{"formula": "clean α-Al2O3(0001) slab", "case": "surface Al atom (bonded to 3 O, and to F of the adsorbate; 0.3 Å above the adsorbate-free surface's top heavy atom) beside reacted WF6 (split into F4W (on Al and O) and 2 × F (on Al)), coverage 0.73 per nm²", "xc": "r2SCAN on r2SCAN+rVV10 geometries", "remark": "other products may be lower", "Bader charge of Al (ground state) [e]": 2.48, "Bader charge of Al (with the core hole, counting its charge) [e]": 2.99}